monoclinic HfO2(010) between TiN(001) electrodes with 7.5 more O per nm², Ti atom (bonded to 1 F at 1.98 Å and 5 N at 1.99 to 2.13 Å; bonded to the added F; 0.4 Å into the electrode from the electrode's outer plane) at F on O's site (1.6 Å into the monoclinic HfO2(010) from the electrode's outer plane) in a stack | r2SCAN ΔSCF (remark: atoms' shifts narrowly missed their lab check; one small model of the interface) | Ti 2p core-level shift (CLS) referenced to the same atom in the defect-free cell: -0.26 eV